{"formula": "amorphous GeO2 network", "case": "reaction Ge-O + H2 → Ge-H + H-O of one molecule with one Ge-O bond, before the reactant molecule is introduced, at a 1.74 Å bond chosen as representative, target Ge bound to 4 O, leaving-group O shared by 2 Ge with a bridging angle of 126°", "xc": "r²SCAN+rVV10", "remark": "a learned potential made the glass", "atoms-in-molecules (AIM) charge on the Ge undergoing attack [e]": 2.50, "Bader charge on the leaving O atom [e]": -1.25}